Task: estimate the r2SCAN on HSE06 geometries result for carbon in an interstitial position in α-Ge (at the measured lattice, charge +1, spin 1/2, about C2v symmetry, nucleus: Ge with 4 Ge at 2.44 to 2.45 Å, 7.31 Å from the atom with the most spin, mean of 4 alike) (remark: the isotropic part lacks core polarization).
Answer: isotropic hyperfine coupling A<sub>iso</sub> of the ⁷³Ge nucleus -1.64 MHz and b(⁷³Ge) (hyperfine tensor with A∥ = a + 2b) -0.25 MHz

Q: What does HSE06 give for the nitrogen-nitrogen pair (N<sub>O</sub>–N<sub>O</sub>) in rutile GeO<sub>2</sub> [#136] (charge +1, spin 1/2, about C1 symmetry, nucleus: Ge with 5 O at 1.84 to 1.93 Å and 1 N at 1.93 Å, 1.93 Å from the atom with the most spin) (remark: this charge is never the stable one; the isotropic part lacks core polarization)?
A: The isotropic hyperfine coupling A<sub>iso</sub> of the ⁷³Ge nucleus is 15.4 MHz and the b(⁷³Ge) (hyperfine tensor with A∥ = a + 2b) is 0.39 MHz.

Q: What does r2SCAN on HSE06 geometries give for mercury substituting for silicon in zinc-blende Si<sub>0.5</sub>Ge<sub>0.5</sub> (an ordered alloy, charge +1, spin 3/2, about Td symmetry, nucleus: Ge with 4 Si at 2.40 Å, 6.08 Å from the atom with the most spin, mean of 12 alike) (remark: the ground state is unsure; probably depends on the cell's size; sensitive to the k-mesh; the isotropic part lacks core polarization)?
A: The isotropic hyperfine coupling A<sub>iso</sub> of the ⁷³Ge nucleus is -1.78 MHz and the b(⁷³Ge) (hyperfine tensor with A∥ = a + 2b) is -0.68 MHz.